DFT results

With r²SCAN, we obtain for MgTa2Pd9 (P4/mmm) a Ta 5d electron count per atom (filled states) of 3.7, a Ta 5d-band center vs. E_F (occupied states) of -4.07 eV, a Pd 4d electron count per atom (filled states) of 9.3 and a Pd 4d-band center vs. E_F (occupied states) of -3.89 eV.